{"formula": "gas-phase reaction Ti(NMe2)(OH)3 → Ti(NMe2)(OH)2 + OH", "xc": "a collision-limit estimate on r²SCAN-D4//PBE0-D3(BJ)", "remark": "not checked against measurements", "log10 of an upper bound on the high-pressure rate constant in s⁻¹ (200 °C)": -32.7, "log10 of an upper bound on the high-pressure rate constant in s⁻¹ (300 °C)": -24.0, "log10 of an upper bound on the high-pressure rate constant in s⁻¹ (400 °C)": -17.8}
{"formula": "clean Mo(110) surface", "case": "reaction RuO4 → Ru* + O* + O* + O* + O*, lateral cell area 1.12 nm², under 10 Pa of gas", "xc": "transition-state theory on r²SCAN+rVV10", "remark": "this method missed its lab check on sticking probabilities", "Arrhenius activation energy of the reaction from the adsorbed state (250 °C) [eV]": 2.84, "log10 of the prefactor of the reaction from the adsorbed state in s⁻¹ (250 °C)": 13.9, "log10 of the rate constant of the reaction from the adsorbed state in s⁻¹ (250 °C)": -13.4, "log10 of the reverse rate constant in s⁻¹ (250 °C)": -62.8, "log10 of the reaction probability per collision (250 °C)": 0.0}